Computed values

Formula & Method & Sc-S bond length in the first product (bond formed by the reaction) [Å] & Sc–S Mayer bond order in the first product (new bond) & Partial atomic charge (Hirshfeld) on Sc in product 1 [e] & H-Br distance (new bond, second product) [Å] & MBO(H–Br) for the new bond in the second product \\
\hline
reaction of ScBr3 with CH3SH to form Sc(CH3S)Br2 and HBr in the gas phase & ωB97X-D3(BJ) & 2.33 & 1.13 & 0.52 & 1.42 & 0.99 \\